An O atom (bonded to 4 Zn; 2.63 Å from the defect) at an O vacancy holding two H (charge 0; as two H on metals; the missing O was bonded to 1 Ga and 3 Zn; nearest metals Ga at 1.7 Å, Zn at 2.2 Å, Zn at 2.4 Å, Zn at 2.5 Å and Zn at 3.3 Å) in amorphous gallium-zinc oxide (1:2 Ga:Zn) was studied in HSE06 on r²SCAN geometries (remark: such values missed their lab check; a learned potential made the glass; includes a lasting rearrangement of the glass), where its ¹⁷O C_Q equals -1.37 MHz.
An O atom (bonded to 2 In and 1 Ga; 2.92 Å from the defect) at interstitial H (charge -1; as a hydroxyl; nearest metals Ga at 2.4 Å, Ga at 2.5 Å, Ga at 2.5 Å, In at 2.9 Å and Ga at 3.2 Å) in amorphous indium-gallium oxide (1:2 In:Ga) was studied in r²SCAN (remark: such values missed their lab check; a learned potential made the glass; metals trap two of the electrons, and in HSE06 such forms are almost never as stable as charge +1), where its ¹⁷O C_Q equals -4.56 MHz and its electric field gradient asymmetry parameter equals 0.86.
Within r²SCAN, an O atom (bonded to 2 Ga and 1 Zn; 3.18 Å from the defect) at an O vacancy holding one H (charge +1; as H on metal; the missing O was bonded to 3 Ga; nearest metals Ga at 1.7 Å, Ga at 2.3 Å, Ga at 2.5 Å, Ga at 2.9 Å and Ga at 3.3 Å) in amorphous gallium-zinc oxide (5:1 Ga:Zn) (remark: such values missed their lab check; a learned potential made the glass) is found to have a ¹⁷O C_Q of 6.38 MHz and an electric field gradient asymmetry parameter of 0.27.
An O atom (bonded to 2 In and 1 Ga; to 2 In and 2 Ga without the defect; 3.34 Å from the defect) at an O vacancy (charge +2; the missing O was bonded to 3 In; nearest metals In at 2.0 Å, In at 2.3 Å, In at 2.4 Å, Ga at 3.1 Å and Ga at 3.4 Å) in amorphous In-Ga-Zn oxide (In:Ga:Zn = 3:2:1) was studied in r²SCAN (remark: such values missed their lab check; a learned potential made the glass), where its ¹⁷O C_Q equals 3.45 MHz and its electric field gradient asymmetry parameter equals 0.20.